Calculations on LaCd2SbO6 [Pc] with r2SCAN yield an enthalpy of formation of -2.05 eV atom⁻¹.